## LaAs (lanthanum arsenide) in P63/mmc, hexagonal, at 1 GPa
PBEsol results
remark: doubtful
density of states within about 0.2 eV of the Fermi energy: 0.099 states/eV per atom